Relaxed structures from a DFT study of these cases:
- tetrakis(dimethylamido)hafnium adsorbed on a full inhibitor layer of (dimethylamino)dimethyl(octyl)silane (bound by SiMe2(nOct)(NMe2) + H* → SiC10H23* + C2H7N; 2.8 per nm²) on amorphous SiO2 with 4.1 OH per nm²
- the reaction O-H* + Hf(NMe2)4 → O-Hf(NMe2)3* + HNMe2 (Hf(NMe2)4 = tetrakis(dimethylamido)hafnium) at a full inhibitor layer of (dimethylamino)dimethyl(octyl)silane (bound by SiMe2(nOct)(NMe2) + H* → SiC10H23* + C2H7N; 2.8 per nm²) on amorphous SiO2 with 4.1 OH per nm²
- the reaction O-[C10H23Si]* + Hf(NMe2)4 → O-Hf(NMe2)3* + [C10H23Si]NMe2 (Hf(NMe2)4 = tetrakis(dimethylamido)hafnium) at a full inhibitor layer of (dimethylamino)dimethyl(octyl)silane (bound by SiMe2(nOct)(NMe2) + H* → SiC10H23* + C2H7N; 2.8 per nm²) on amorphous SiO2 with 4.1 OH per nm²
- tetrakis(dimethylamido)hafnium adsorbed on a full inhibitor layer of (dimethylamino)dimethyl(octyl)silane (bound by SiMe2(nOct)(NMe2) + H* → SiC10H23* + C2H7N; 2.8 per nm²), less one molecule per cell, on amorphous SiO2 with 4.1 OH per nm²
- the reaction O-H* + Hf(NMe2)4 → O-Hf(NMe2)3* + HNMe2 (Hf(NMe2)4 = tetrakis(dimethylamido)hafnium) at a full inhibitor layer of (dimethylamino)dimethyl(octyl)silane (bound by SiMe2(nOct)(NMe2) + H* → SiC10H23* + C2H7N; 2.8 per nm²), less one molecule per cell, on amorphous SiO2 with 4.1 OH per nm²
- the reaction O-[C10H23Si]* + Hf(NMe2)4 → O-Hf(NMe2)3* + [C10H23Si]NMe2 (Hf(NMe2)4 = tetrakis(dimethylamido)hafnium) at a full inhibitor layer of (dimethylamino)dimethyl(octyl)silane (bound by SiMe2(nOct)(NMe2) + H* → SiC10H23* + C2H7N; 2.8 per nm²), less one molecule per cell, on amorphous SiO2 with 4.1 OH per nm²

They can include metastable forms and reference structures, such as a clean host or a free molecule. Learned potentials proposed many of the starting structures, and made any amorphous part.

A slab (C26H73HfN3O60Si31), relaxed in r2SCAN+rVV10 with the first 34 atoms held:
194
Lattice="12.0481 0 0 -0.1842 12.0409 0 0 0 35" pbc="T T F"
H 6.495 8.504 6
H 1.397 2.37 6.221
H 5.891 4.253 6.189
H 11.44 11.547 6.236
O 0.269 11.591 6.618
O 0.771 2.226 6.933
O 8.161 3.645 7.092
H 10.633 4.226 7.212
Si 6.606 3.958 7.436
Si 6.571 8.685 7.449
Si 0.771 0.764 7.654
O 7.192 10.182 7.743
H 2.94 4.14 7.884
Si 9.444 3.98 8.027
O 5.941 2.668 8.147
O 7.549 7.546 8.092
O 5.076 8.57 8.086
O 2.237 0.405 8.21
O 6.488 5.182 8.481
O 9.145 0.083 8.704
O 11.695 0.874 8.784
O 9.067 5.368 8.81
O 3.884 10.753 8.875
O 9.703 2.679 8.951
Si 7.654 6.183 8.968
Si 7.948 10.878 9.001
Si 3.326 0.06 9.346
Si 10.2 1.178 9.301
Si 4.285 9.267 9.312
O 8.806 9.659 9.647
O 2.968 8.441 9.835
O 6.863 11.426 10.101
O 5.329 9.28 10.562
O 2.308 11.819 10.685
Si 3.018 4.301 9.33
O 3.045 5.897 9.459
O 4.473 1.16 9.66
Si 5.362 2.512 9.661
O 4.378 3.737 9.993
O 1.798 3.623 10.156
O 7.313 6.461 10.516
Si 2.859 7.023 10.57
O 6.545 2.627 10.771
O 10.348 1.097 10.905
O 1.401 6.789 11.243
Si 9.173 9.473 11.22
O 10.653 10.03 11.463
O 11.73 3.271 11.555
O 4.124 7.042 11.597
Si 1.295 3.328 11.67
Si 7.091 11.505 11.708
O 9.05 3.174 11.781
O 9.007 7.965 11.75
Si 10.458 2.354 11.933
Si 4.988 8.394 11.926
O 7.968 0.87 12.023
Si 7.609 2.443 11.977
Si 7.682 7.045 11.971
Si 1.998 0.308 12.125
O 8.132 10.343 12.112
O 1.978 1.943 12.212
O 0.297 11.869 12.311
O 6.418 7.929 12.524
O 1.659 4.598 12.647
Si 1.13 6.143 12.708
Si 11.41 10.643 12.746
O 5.847 11.388 12.74
O 4.03 9.27 12.889
O 8.031 5.872 13.003
O 11.649 6.205 13.262
O 0.28 9.417 13.266
O 2.715 11.612 13.256
O 10.753 1.828 13.428
O 7.05 2.787 13.459
O 1.898 7.201 13.694
O 10.339 11.247 13.819
Si 3.366 10.294 13.957
Si 1.128 8.513 14.302
H 7.833 10.205 14.301
Si 5.92 11.362 14.397
Si 10.262 0.695 14.471
Si 8.487 5.655 14.549
O 8.702 1.01 14.744
O 9.258 4.2 14.726
Si 7.358 1.91 14.81
Si 11.233 6.563 14.82
O 9.639 6.786 14.886
O 2.278 9.491 14.872
O 7.116 10.412 14.911
O 6.172 0.832 14.969
H 10.178 4.228 15.032
O 4.521 10.786 14.955
O 0.013 7.89 15.309
H 2.423 3.943 15.402
H 2.712 5.686 15.465
O 7.225 5.685 15.503
O 11.657 5.315 15.755
O 11.063 0.792 15.853
H 4.935 7.204 15.891
H 8.211 3.413 16.012
H 10.564 9.68 15.987
O 7.382 2.899 16.112
C 2.434 4.815 16.062
H 4.835 2.276 16.348
H 1.366 11.479 16.29
H 3.226 4.659 16.804
H 5.353 8.662 16.795
H 9.171 10.368 16.825
Si 0.803 5.048 16.911
C 4.909 7.661 16.887
C 10.252 10.205 16.888
H 0.144 2.694 17.041
H 3.849 7.793 17.163
Si 11.141 11.819 17.157
Hf 6.43 5.08 17.261
C 0.946 11.669 17.283
C 4.605 2.4 17.403
H 3.508 2.34 17.511
H 1.491 0.627 17.559
H 1.34 7.348 17.557
H 10.434 9.536 17.735
H 1.712 9.706 17.734
C 0.278 3.494 17.773
H 5.024 1.535 17.94
N 5.111 3.65 17.919
N 5.619 6.845 17.857
H 8.719 6.767 17.87
C 0.855 6.51 18.073
H 11.379 3.625 18.301
H 9.961 5.582 18.307
H 11.885 6.852 18.295
C 1.466 10.619 18.283
H 3.449 11.462 18.392
H 9.579 0.89 18.496
H 1.024 3.166 18.501
N 7.965 4.921 18.553
C 8.968 5.97 18.577
C 10.602 0.556 18.69
H 11.179 1.408 19.049
H 0.685 10.331 19.001
H 2.605 5.823 19.137
H 6.118 8.467 19.116
C 2.68 11.091 19.081
C 5.648 7.472 19.157
H 3.525 3.865 19.311
C 4.627 3.864 19.268
H 7.487 3.086 19.438
H 9.223 3.424 19.356
C 1.609 6.216 19.372
C 8.234 3.878 19.518
H 10.371 11.859 19.495
H 2.142 1.025 19.575
H 9.055 6.425 19.576
H 4.636 7.615 19.567
H 3.125 10.243 19.614
H 4.971 4.821 19.674
H 2.326 8.205 19.679
H 4.971 3.072 19.949
H 1.096 5.428 19.937
H 6.218 6.864 19.864
C 2.51 0.132 20.095
C 1.785 7.444 20.254
H 4.527 0.82 20.381
H 8.221 4.265 20.549
H 0.804 7.881 20.483
H 1.491 11.819 20.715
C 3.665 0.539 21
H 2.974 2.546 21.31
H 3.438 6.579 21.326
C 2.536 7.163 21.549
H 3.802 11.716 21.597
H 3.623 9.011 21.65
C 3.305 1.696 21.921
H 5.333 2.342 22.213
H 1.922 6.532 22.204
C 2.936 8.435 22.283
H 2.05 9.07 22.421
H 2.441 1.416 22.537
C 4.444 2.149 22.825
H 3.867 4.234 22.951
H 4.714 1.334 23.505
H 4.466 7.536 23.501
C 4.094 3.4 23.62
C 3.591 8.185 23.634
H 4.735 10 23.713
H 3.213 3.234 24.245
H 4.913 3.708 24.273
H 2.897 7.627 24.275
C 4.015 9.466 24.341
H 3.146 10.127 24.437
H 5.51 8.582 25.641
C 4.621 9.213 25.715
H 4.913 10.143 26.205
H 3.909 8.701 26.367

A molecule (C12H29NSi), relaxed in r2SCAN+rVV10:
43
C12H29NSi
Si -2.239 -0.739 -1.964
C -3.349 -1.221 -0.54
H -2.885 -1.043 0.432
H -3.64 -2.272 -0.588
H -4.264 -0.625 -0.579
C -3.122 -1.028 -3.59
H -4.026 -0.419 -3.666
H -2.489 -0.774 -4.444
H -3.41 -2.077 -3.696
C 3.752 -0.304 3.645
C 3.653 1.201 3.423
C 2.261 1.673 3.008
C 1.785 1.12 1.67
C 0.44 1.687 1.233
C -0.048 1.111 -0.089
C -1.4 1.661 -0.529
C -1.876 1.11 -1.877
H 3.015 -0.638 4.379
H 4.74 -0.585 4.014
H 3.577 -0.861 2.723
H 3.944 1.719 4.341
H 4.377 1.506 2.659
H 1.54 1.398 3.788
H 2.255 2.768 2.96
H 2.537 1.337 0.901
H 1.708 0.029 1.721
H 0.511 2.778 1.154
H -0.307 1.487 2.012
H 0.694 1.314 -0.872
H -0.105 0.02 -0.007
H -1.336 2.755 -0.574
H -2.144 1.438 0.245
H -2.798 1.622 -2.18
H -1.141 1.361 -2.654
C 0.267 -1.471 -2.836
N -0.814 -1.718 -1.908
C -0.423 -2.593 -0.829
H 1.126 -0.987 -2.348
H 0.626 -2.406 -3.284
H -0.06 -0.821 -3.651
H 0.418 -2.183 -0.247
H -0.099 -3.569 -1.214
H -1.252 -2.764 -0.144

A slab (C38H102HfN4O60Si32), relaxed in r2SCAN+rVV10 with the first 34 atoms held:
237
Lattice="12.0481 0 0 -0.1842 12.0409 0 0 0 35" pbc="T T F"
H 6.495 8.504 6
H 1.397 2.37 6.221
H 5.891 4.253 6.189
H 11.44 11.547 6.236
O 0.269 11.591 6.618
O 0.771 2.226 6.933
O 8.161 3.645 7.092
H 10.633 4.226 7.212
Si 6.606 3.958 7.436
Si 6.571 8.685 7.449
Si 0.771 0.764 7.654
O 7.192 10.182 7.743
H 2.94 4.14 7.884
Si 9.444 3.98 8.027
O 5.941 2.668 8.147
O 7.549 7.546 8.092
O 5.076 8.57 8.086
O 2.237 0.405 8.21
O 6.488 5.182 8.481
O 9.145 0.083 8.704
O 11.695 0.874 8.784
O 9.067 5.368 8.81
O 3.884 10.753 8.875
O 9.703 2.679 8.951
Si 7.654 6.183 8.968
Si 7.948 10.878 9.001
Si 3.326 0.06 9.346
Si 10.2 1.178 9.301
Si 4.285 9.267 9.312
O 8.806 9.659 9.647
O 2.968 8.441 9.835
O 6.863 11.426 10.101
O 5.329 9.28 10.562
O 2.308 11.819 10.685
Si 3.016 4.297 9.333
O 3.021 5.893 9.475
O 4.473 1.162 9.661
Si 5.368 2.513 9.669
O 4.384 3.743 9.99
O 1.805 3.607 10.163
O 7.292 6.474 10.506
Si 2.856 7.026 10.582
O 6.536 2.622 10.803
O 10.349 1.095 10.903
Si 9.174 9.463 11.216
O 1.415 6.798 11.294
O 10.666 9.989 11.45
O 11.731 3.274 11.561
O 4.13 7.043 11.598
Si 1.296 3.318 11.677
O 8.996 7.957 11.747
Si 7.093 11.504 11.705
O 9.051 3.163 11.788
Si 10.463 2.35 11.936
Si 4.984 8.4 11.925
O 7.967 0.864 12.047
Si 7.611 2.44 12.009
Si 7.665 7.049 11.96
Si 1.991 0.295 12.126
O 8.139 10.343 12.107
O 1.963 1.928 12.22
O 0.298 11.832 12.303
O 6.413 7.94 12.53
O 1.684 4.578 12.661
Si 1.156 6.122 12.749
Si 11.423 10.597 12.735
O 5.834 11.377 12.717
O 4.015 9.267 12.888
O 7.995 5.857 12.973
O 11.677 6.163 13.306
O 0.3 9.374 13.254
O 2.708 11.607 13.261
O 10.781 1.796 13.416
O 7.09 2.781 13.508
O 1.917 7.161 13.763
O 10.337 11.2 13.792
Si 3.357 10.291 13.96
H 7.823 10.181 14.229
Si 1.131 8.489 14.326
Si 5.921 11.351 14.371
Si 10.307 0.653 14.453
Si 8.489 5.663 14.507
O 9.209 4.205 14.615
O 8.765 0.999 14.786
Si 11.222 6.551 14.841
O 9.63 6.801 14.847
Si 7.414 1.899 14.853
O 2.274 9.488 14.882
O 7.112 10.374 14.85
O 4.52 10.794 14.945
O 6.222 0.8 14.97
H 4.886 7.78 15.11
H 9.987 4.171 15.187
H 4.213 4.971 15.252
O -0.005 7.89 15.328
O 7.244 5.85 15.466
O 11.187 0.687 15.798
O 11.578 5.328 15.825
H 2.022 3.578 15.929
C 5.32 7.8 16.116
H 6.101 8.563 16.117
H 9.982 9.743 16.12
O 7.365 2.801 16.202
C 4.672 4.841 16.237
H 5.049 3.82 16.295
H 0.656 2.585 16.443
Si 5.999 6.116 16.507
H 0.762 10.306 16.729
H 8.668 10.769 16.696
C 1.335 3.383 16.756
H 4.531 8.12 16.802
H 2.08 0.497 16.88
H 6.839 2.406 16.903
C 9.674 10.413 16.927
H 3.884 4.953 16.985
H 2.204 6.538 16.952
Si 0.375 4.905 17.201
Si 10.911 11.782 17.175
H 3.283 10.551 17.348
C 0.516 11.006 17.535
H 1.924 3.008 17.597
C 1.468 6.323 17.739
H 8.566 7.017 17.661
H 4.49 0.804 17.808
H 0.861 7.232 17.832
H 9.614 9.81 17.836
C 1.699 11.942 17.779
H 5.868 11.012 17.963
H 10.376 3.881 18.155
C 6.737 6.016 18.223
C 2.964 11.195 18.176
H 9.627 1.355 18.343
H 7.174 5.015 18.34
H 7.384 8.08 18.384
H 0.361 10.375 18.424
C 11.143 4.574 18.51
C 7.818 7.074 18.463
C 4.297 0.062 18.594
H 1.631 0.621 18.569
C 10.593 0.884 18.55
H 3.887 7.287 18.647
H 11.33 1.679 18.688
H 10.648 5.507 18.786
C 5.381 11.313 18.9
H 2.724 5.086 19.011
H 5.951 6.095 18.982
H 10.352 7.77 19.02
H 2.732 10.523 19.014
C 2.187 6.043 19.064
H 8.225 11.104 19.238
H 6.876 0.943 19.352
H 11.581 4.15 19.418
H 5.095 10.376 19.396
H 10.507 0.342 19.493
H 3.996 0.628 19.487
C 3.172 7.134 19.463
H 2.637 8.086 19.57
C 8.536 6.941 19.803
C 6.372 12.034 19.803
H 1.446 5.921 19.865
H 8.88 5.906 19.922
C 9.725 7.887 19.916
H 9.371 8.925 19.894
H 0.361 8.171 20.131
C 7.589 11.174 20.125
H 5.68 8.008 20.327
H 7.245 10.154 20.33
H 4.458 5.869 20.634
H 7.832 7.116 20.624
H 6.047 0.264 20.738
C 3.932 6.825 20.744
H 11.676 9.538 20.945
H 3.811 3.507 21.06
C 10.599 7.679 21.146
C 4.929 7.911 21.122
C 11.901 8.468 21.056
H 8.91 0.668 21.161
H 1.125 1.166 21.229
H 10.841 6.611 21.242
H 4.411 8.875 21.159
C 8.393 11.679 21.313
H 11.775 11.922 21.347
H 11.463 1.58 21.43
H 9.282 11.066 21.489
H 3.221 6.68 21.566
C 0.198 0.871 21.739
H 1.608 4.447 21.783
H 4.167 11.068 21.767
H 1.805 8.585 21.949
H 2.4 11.075 21.922
H 10.04 7.95 22.05
C 4.021 3.323 22.127
H 7.412 8.787 22.053
H 4.689 2.462 22.193
C 0.798 8.27 22.238
H 7.793 11.658 22.227
H 6.127 6.687 22.43
H 4.558 4.207 22.503
H 0.869 7.198 22.459
C 5.623 7.663 22.454
C 3.335 10.998 22.486
C 1.891 4.196 22.818
C 6.631 8.745 22.82
H 6.132 9.721 22.793
N 2.809 3.077 22.874
H 3.375 9.99 22.928
N 0.379 0.857 23.175
H 4.865 7.591 23.246
H 2.326 5.104 23.264
H 0.404 10.114 23.305
H 0.967 3.973 23.366
C 0.382 9.036 23.488
N 3.417 12.024 23.498
H 5.714 0.008 23.637
H 10.409 1.293 23.633
H 10.617 11.61 23.602
H 11.42 8.77 23.808
C 11.196 0.56 23.871
Hf 2.208 1.418 23.878
H 7.808 7.579 24.218
C 7.274 8.532 24.183
H 1.056 8.832 24.324
C 4.637 11.917 24.269
H 7.989 9.324 24.417
H 4.73 10.933 24.755
H 11.353 0.576 24.952
H 6.521 8.516 24.975
H 4.855 0.64 25.052
N 2.12 1.804 25.868
H 2.526 3.848 26.025
H 1.543 11.782 26.038
C 1.853 0.629 26.673
C 2.322 2.989 26.666
H 0.933 0.734 27.267
H 1.438 3.223 27.277
H 2.675 0.41 27.372
H 3.171 2.875 27.358

A slab (C38H102HfN4O60Si32), relaxed in r2SCAN+rVV10 with the first 34 atoms held:
237
Lattice="12.0481 0 0 -0.1842 12.0409 0 0 0 35" pbc="T T F"
H 6.495 8.504 6
H 1.397 2.37 6.221
H 5.891 4.253 6.189
H 11.44 11.547 6.236
O 0.269 11.591 6.618
O 0.771 2.226 6.933
O 8.161 3.645 7.092
H 10.633 4.226 7.212
Si 6.606 3.958 7.436
Si 6.571 8.685 7.449
Si 0.771 0.764 7.654
O 7.192 10.182 7.743
H 2.94 4.14 7.884
Si 9.444 3.98 8.027
O 5.941 2.668 8.147
O 7.549 7.546 8.092
O 5.076 8.57 8.086
O 2.237 0.405 8.21
O 6.488 5.182 8.481
O 9.145 0.083 8.704
O 11.695 0.874 8.784
O 9.067 5.368 8.81
O 3.884 10.753 8.875
O 9.703 2.679 8.951
Si 7.654 6.183 8.968
Si 7.948 10.878 9.001
Si 3.326 0.06 9.346
Si 10.2 1.178 9.301
Si 4.285 9.267 9.312
O 8.806 9.659 9.647
O 2.968 8.441 9.835
O 6.863 11.426 10.101
O 5.329 9.28 10.562
O 2.308 11.819 10.685
Si 3.009 4.298 9.33
O 3.028 5.895 9.449
O 4.474 1.16 9.661
Si 5.363 2.514 9.669
O 4.373 3.739 9.991
O 1.789 3.618 10.157
O 7.307 6.441 10.529
Si 2.859 7.017 10.566
O 6.52 2.628 10.819
O 10.311 1.082 10.905
Si 9.199 9.464 11.211
O 1.413 6.789 11.26
O 11.713 3.241 11.546
O 10.687 9.994 11.46
O 4.143 7.02 11.573
Si 1.278 3.318 11.668
O 9.001 7.954 11.725
Si 7.104 11.464 11.711
O 9.029 3.158 11.807
Si 10.439 2.333 11.938
Si 4.963 8.397 11.906
Si 7.59 2.432 12.024
Si 7.655 7.078 11.969
Si 1.987 0.306 12.122
O 7.907 0.852 12.091
O 8.189 10.354 12.094
O 1.97 1.939 12.212
O 0.289 11.86 12.297
O 6.404 7.994 12.514
O 1.636 4.581 12.651
Si 1.125 6.131 12.718
Si 11.434 10.611 12.749
O 5.859 11.241 12.725
O 3.943 9.247 12.827
O 7.93 5.988 13.118
O 11.639 6.233 13.241
O 0.342 9.398 13.233
O 2.7 11.616 13.264
O 10.718 1.796 13.424
O 7.1 2.768 13.544
O 1.916 7.151 13.725
O 10.389 11.21 13.849
Si 3.334 10.273 13.921
Si 1.144 8.482 14.3
Si 5.945 11.215 14.374
Si 10.304 0.656 14.495
Si 8.279 6.177 14.705
Si 7.364 1.799 14.833
Si 11.204 6.606 14.79
O 9.657 7.04 14.802
H 7.232 9.404 14.753
O 6.221 0.677 14.931
O 8.759 0.991 14.862
O 2.291 9.46 14.872
O 4.525 10.684 14.906
O 7.174 10.346 14.951
H 4.165 5.86 15.233
O 0.025 7.906 15.31
O 8.626 4.786 15.417
O 7.094 7.019 15.415
O 11.578 5.365 15.717
O 11.184 0.797 15.822
H 7.975 4.18 15.807
H 5.224 4.55 15.779
O 7.169 2.761 16.144
C 4.75 5.488 16.079
H 0.698 2.706 16.311
H 2.086 3.795 16.251
H 1.516 11.042 16.311
H 4.314 8.573 16.389
H 10.813 9.731 16.372
H 1.82 0.726 16.543
Si 5.994 6.754 16.642
C 1.24 3.475 16.866
H 4.052 5.259 16.891
H 5.882 9.211 16.867
H 7.008 2.324 16.984
C 5.185 8.385 17.017
C 1.288 11.842 17.02
Si 0.108 4.911 17.196
H 1.898 6.543 17.236
C 10.587 10.366 17.23
Si 11.484 11.997 17.172
H 9.503 10.518 17.253
H 3.874 10.944 17.3
H 4.022 0.621 17.622
H 10.142 3.616 17.734
H 1.642 3.019 17.775
H 8.784 7.214 17.841
C 1.084 6.324 17.942
H 7.357 5.199 18.04
H 0.482 7.239 17.977
H 4.854 8.422 18.058
H 10.862 9.811 18.132
C 3.597 11.682 18.057
C 10.654 4.463 18.198
H 9.964 5.308 18.179
C 6.912 6.192 18.174
H 6.29 11.025 18.335
C 2.092 11.616 18.302
H 10.15 1.228 18.648
C 7.991 7.192 18.6
H 7.58 8.211 18.613
C 11.209 0.965 18.666
H 11.782 1.89 18.723
H 1.839 10.643 18.744
H 6.292 0.657 18.84
H 3.567 6.936 18.929
H 6.169 6.082 18.977
H 2.008 0.327 19.057
H 4.765 2.305 19.144
C 5.914 11.66 19.147
H 10.864 4.214 19.24
C 1.678 6.028 19.324
C 4.413 11.463 19.319
H 2.083 5.009 19.363
H 4.357 3.984 19.538
H 10.596 7.555 19.491
H 8.629 11.124 19.549
H 11.392 0.396 19.582
H 3.128 2.714 19.664
C 2.793 6.996 19.704
H 2.413 8.026 19.665
H 4.23 10.448 19.694
C 4.186 2.936 19.836
H 8.896 5.853 20.031
C 8.608 6.908 19.966
H 4.246 0.103 20.105
H 8.473 0.706 20.113
H 0.883 6.06 20.079
H 9.551 8.837 20.065
C 9.822 7.787 20.234
H 0.601 3.471 20.377
C 6.679 11.368 20.431
C 8.164 11.688 20.367
H 5.271 7.733 20.532
H 7.85 7.063 20.743
H 6.54 10.312 20.695
H 6.606 2.358 20.806
H 1.153 1.859 20.854
H 3.826 5.708 21.085
C 3.436 6.736 21.06
H 0.367 8.165 21.08
N 4.556 2.698 21.215
C 0.684 2.78 21.229
H 6.197 4.04 21.17
H 6.23 11.945 21.25
C 5.957 2.994 21.428
C 4.559 7.72 21.369
H 4.143 8.733 21.424
H 11.71 2.507 21.535
C 10.408 7.646 21.631
H 11.434 9.532 21.573
H 9.944 11.661 21.626
C 8.885 11.395 21.676
H 10.638 6.592 21.832
H 2.675 6.791 21.85
C 11.667 8.486 21.816
H 8.821 10.334 21.933
H 2.859 10.606 21.91
H 7.057 8.56 22.146
H 0.634 5.289 22.187
N 1.449 3.345 22.319
H 9.649 7.938 22.367
H 4.311 11.489 22.395
H 6.235 2.833 22.473
H 8.439 11.959 22.499
H 5.789 6.429 22.57
H 0.641 11.481 22.567
Hf 3.177 2.349 22.705
C 5.314 7.415 22.655
C 3.296 11.233 22.704
N 2.692 0.379 22.939
C 0.799 4.484 22.918
C 6.373 8.455 22.996
H 5.894 9.433 23.117
C 0.228 8.424 23.214
H 1.171 8.98 23.213
C 1.343 0.027 23.343
H 11.862 4.219 23.333
H 4.075 4.818 23.38
H 0.747 0.922 23.541
H 4.603 7.338 23.488
H 0.486 7.385 23.451
H 3.362 10.608 23.608
H 1.406 4.891 23.73
H 11.036 9.995 24.05
H 7.696 7.158 24.121
C 7.17 8.108 24.245
C 11.362 8.981 24.299
H 1.16 11.458 24.258
N 3.979 2.999 24.437
C 4.323 4.405 24.368
H 10.467 8.371 24.426
H 5.398 4.579 24.522
H 7.914 8.874 24.472
H 3.777 5.004 25.112
H 6.515 8.011 25.114
H 11.87 9.021 25.265
H 4.02 1.346 25.71
C 4.299 2.4 25.71
H 5.374 2.471 25.932
H 3.766 2.895 26.535

A slab (C30H78O60Si32), relaxed in r2SCAN+rVV10 with the first 34 atoms held:
200
Lattice="12.0481 0 0 -0.1842 12.0409 0 0 0 32.5" pbc="T T F"
H 6.495 8.504 6
H 1.397 2.37 6.221
H 5.891 4.253 6.189
H 11.44 11.547 6.236
O 0.269 11.591 6.618
O 0.771 2.226 6.933
O 8.161 3.645 7.092
H 10.633 4.226 7.212
Si 6.606 3.958 7.436
Si 6.571 8.685 7.449
Si 0.771 0.764 7.654
O 7.192 10.182 7.744
H 2.94 4.14 7.884
Si 9.444 3.98 8.027
O 5.941 2.668 8.148
O 7.549 7.546 8.092
O 5.076 8.57 8.086
O 2.237 0.405 8.21
O 6.488 5.182 8.481
O 9.145 0.083 8.704
O 11.695 0.874 8.784
O 9.067 5.368 8.81
O 3.884 10.753 8.875
O 9.703 2.679 8.951
Si 7.654 6.183 8.968
Si 7.948 10.878 9.001
Si 3.326 0.06 9.347
Si 10.2 1.178 9.301
Si 4.285 9.267 9.312
O 8.806 9.659 9.647
O 2.968 8.441 9.835
O 6.863 11.426 10.101
O 5.329 9.28 10.562
O 2.308 11.819 10.685
Si 3.007 4.297 9.331
O 3.025 5.894 9.449
O 4.474 1.161 9.661
Si 5.362 2.516 9.667
O 4.372 3.739 9.991
O 1.789 3.62 10.164
O 7.308 6.441 10.528
Si 2.86 7.017 10.567
O 6.524 2.633 10.811
O 10.314 1.081 10.907
Si 9.203 9.466 11.21
O 1.417 6.787 11.265
O 10.694 9.992 11.458
O 11.717 3.237 11.565
O 4.147 7.02 11.57
Si 1.283 3.317 11.677
O 9.004 7.955 11.721
Si 7.104 11.463 11.711
O 9.035 3.155 11.816
Si 10.443 2.326 11.948
Si 4.965 8.396 11.906
Si 7.59 2.433 12.017
Si 7.658 7.081 11.965
Si 1.992 0.303 12.124
O 7.904 0.853 12.083
O 8.195 10.358 12.093
O 1.975 1.936 12.215
O 0.295 11.854 12.306
O 6.408 7.996 12.51
O 1.642 4.582 12.658
Si 1.133 6.133 12.725
O 5.863 11.24 12.73
O 3.946 9.244 12.829
Si 11.438 10.606 12.751
O 7.936 5.993 13.115
O 11.648 6.236 13.249
O 0.339 9.391 13.243
O 2.707 11.612 13.263
O 10.718 1.784 13.436
O 7.088 2.771 13.533
O 1.925 7.154 13.73
O 10.388 11.203 13.847
Si 3.34 10.27 13.924
Si 1.149 8.48 14.311
Si 5.945 11.22 14.379
Si 10.287 0.642 14.499
Si 8.285 6.21 14.698
O 8.736 0.975 14.836
Si 7.353 1.8 14.818
Si 11.206 6.609 14.796
O 9.666 7.066 14.787
H 7.226 9.408 14.788
O 6.203 0.687 14.928
O 2.294 9.463 14.876
O 4.528 10.681 14.912
O 7.174 10.356 14.963
H 4.184 5.914 15.148
O 0.039 7.897 15.327
O 8.623 4.832 15.437
O 7.104 7.074 15.389
H 5.236 4.593 15.679
O 11.545 5.363 15.725
H 7.975 4.191 15.772
O 11.123 0.77 15.858
C 4.758 5.524 15.994
H 0.716 2.674 16.139
O 7.189 2.773 16.123
H 2.1 3.772 16.098
H 10.592 9.705 16.219
H 1.41 11.116 16.204
H 4.298 8.594 16.425
Si 5.995 6.775 16.601
C 1.266 3.423 16.714
H 4.048 5.275 16.789
H 1.693 0.678 16.875
H 5.877 9.228 16.878
H 7.157 2.35 16.984
C 5.188 8.394 17.023
Si 0.137 4.832 17.149
C 10.38 10.288 17.116
H 9.303 10.487 17.131
C 1.146 11.704 17.087
H 1.899 6.506 17.217
Si 11.344 11.88 17.182
H 3.8 11.014 17.324
H 1.683 2.932 17.596
H 10.252 3.439 17.747
H 8.831 7.09 17.783
C 1.126 6.212 17.941
H 7.311 5.163 17.973
H 10.613 9.657 17.98
H 3.696 0.511 18.114
C 6.908 6.172 18.119
H 0.507 7.107 18.08
H 4.886 8.399 18.073
C 10.739 4.308 18.194
H 10.008 5.118 18.212
C 3.387 11.466 18.233
C 1.892 11.162 18.311
H 1.739 10.077 18.397
H 6.084 11.049 18.422
C 8.034 7.122 18.538
H 7.679 8.161 18.538
C 11.07 0.775 18.726
H 10.022 1.082 18.72
H 11.685 1.668 18.855
H 6.17 6.088 18.931
H 3.581 6.932 18.926
H 11.008 4.062 19.224
H 2.272 4.832 19.161
H 1.489 11.601 19.234
H 5.899 0.466 19.328
C 1.791 5.813 19.263
H 10.641 7.358 19.428
C 4.187 11.001 19.44
C 5.654 11.41 19.365
H 4.116 9.91 19.531
H 11.217 0.138 19.603
H 8.424 10.977 19.594
C 2.843 6.815 19.728
C 8.625 6.811 19.909
H 2.38 7.802 19.853
H 1.028 5.692 20.042
H 8.845 5.74 19.98
H 9.683 8.678 20.066
C 9.891 7.607 20.19
H 8.145 0.421 20.4
H 3.744 11.409 20.359
H 6.462 9.805 20.543
C 6.488 10.901 20.532
C 7.938 11.37 20.496
H 5.273 7.655 20.621
H 7.873 7.016 20.68
H 4.048 5.44 20.858
C 3.56 6.412 21.01
H 0.417 7.904 20.968
C 4.599 7.432 21.46
H 6.028 11.221 21.476
C 10.483 7.363 21.57
H 10.672 6.288 21.698
H 4.099 8.379 21.7
H 11.576 9.209 21.73
C 8.728 10.957 21.731
H 9.763 11.297 21.68
H 2.827 6.262 21.813
C 11.78 8.131 21.793
H 8.741 9.871 21.848
H 9.744 7.635 22.333
H 7.067 8.306 22.287
H 5.96 6.05 22.387
H 8.282 11.378 22.636
C 5.426 6.971 22.654
C 0.425 7.825 23.118
C 6.432 8.013 23.13
H 1.392 8.338 23.141
H 0.648 6.752 23.167
H 5.898 8.923 23.429
H 4.758 6.705 23.482
H 7.871 6.637 23.987
C 7.306 7.526 24.277
C 11.656 8.23 24.34
H 11.377 9.287 24.285
H 10.736 7.65 24.42
H 8.023 8.29 24.584
H 6.704 7.264 25.149
H 0.17 8.081 25.263
